Computed values

LDA predicts that a 2D form of Cr3Se4 has a work function of 5.1 eV.